{"formula": "orthorhombic Ti2TaSn", "sg": "Cmcm, no. 63", "xc": "DFT-r2SCAN", "density [g/cm^3]": 9.17, "decomposition energy (negative if stable) [meV atom⁻¹]": -9, "cohesive energy [eV per atom]": 5.45, "density of states at the Fermi level [per eV per atom]": 0.86}